Simulation summary

1. BiSb3P4S4 (space group P1): r2SCAN+D3(BJ) hole mass (harmonic mean over directions) 0.397 m_e, highest zone-centre vibration of the computed cell 471.0 cm⁻¹